DD-PBE0 on HSE06 geometries predicts that the complex formed by a substitutional Mg impurity at the Hf site and a substitutional Ta impurity at the Hf site in monoclinic HfO2 (space group P2_1/c) (charge -2, spin 1/2, about C1 symmetry, nucleus: O with 3 Hf at 2.11 to 2.26 Å and 1 Ta at 2.21 Å, 2.21 Å from the atom with the most spin) has an isotropic ¹⁷O hyperfine coupling a of 0.44 MHz, an axial ¹⁷O hyperfine coupling b (A∥ = a + 2b) of -4.07 MHz and a net spin on the atom (in its Voronoi cell) of 0.043 electrons.